{"compound": "monoclinic MgPb₄Se₅", "space_group": "C2/m, no. 12", "system": "(100)-oriented surface, 12.2 Å thick film", "method": "optPBE-vdW", "remark": "doubtful: it includes the strain energy of another functional's geometry", "surface energy [J/m2]": 0.48}
{"compound": "cubic Nb₃Co", "space_group": "Pm3̄n, no. 223", "system": "neutral Nb_Co, 32-atom host supercell", "method": "GGA-PBEsol", "density of states within about 0.4 eV of the Fermi level [states/eV per atom]": 1.032}
{"compound": "tetragonal Zn₂GaPN₄", "space_group": "I4̄, no. 82", "system": "(100)-oriented surface, 4.5 Å thick film", "method": "GGA-PBEsol", "surface energy [J/m2]": 2.37}
{"compound": "tetragonal Nb₂MoCu", "space_group": "P4/mmm, no. 123", "system": "neutral Cu_Nb, vs. pure elements, 32 atoms/cell", "method": "PET-MAD-S 1.6 (machine-learned potential)", "formation energy [eV]": 1.05}